First-principles data

fluorinated m-HfO$_2$($\bar{1}$11), F areal density 18.3 × 10¹⁴ cm⁻², reaction Hf(acac)3* + F* + Sn(acac)2(g) → Hf(acac)4* + SnF(acac)(g) at a top Hf atom (originally bonded to 6 F; already out on the surface, 6.3 Å from its lattice site), surface: rebuilt, cell area: 1.31 nm² by HSE06-D3(BJ)//r2SCAN+rVV10 (remark: not checked against measurements; a state may be metastable; crowded by its periodic images; the surface has many rebuilt forms, and lower ones may exist; the surface is metastable, as it has a lower form) → reaction energy of the ligand's uptake 0.48 eV